{"formula": "infinite-layer LaNiO2", "case": "pressure: 10 GPa", "xc": "OFR2", "net spin moment [μB/atom]": 0.17}
{"formula": "hexagonal ZrNiGa", "sg": "P-62m", "case": "keeping the TiNiGa lattice", "xc": "PBEsol", "electronic density of states near the Fermi level (within about 0.2 eV) [states/eV per atom]": 0.526}